Calculated properties

With r²SCAN, we obtain for Pd2Cu2Au (C2/m) a ρλ along the worst axis of 14.3 ×10⁻¹⁶ Ω m².

With r²SCAN, we obtain for Y<sub>3</sub>Au<sub>2</sub>In<sub>9</sub> (Immm, #71) a ρλ along the worst axis of 42.4 ×10⁻¹⁶ Ω m².